DFT results

bare Mo(110), surface Mo atom (bonded to 10 Mo, and to C and O of the adsorbate; 0.1 Å above the adsorbate-free surface's top heavy atom) beside reacted CO2 (split into O (on Mo) and CO (on Mo)), coverage 0.89 per nm²; r²SCAN on r²SCAN+rVV10 geometries (remark: other products may be lower); Mo Bader charge (ground state): 0.32 e; Bader charge on Mo in the core-hole state, including the charge of the hole: -0.12 e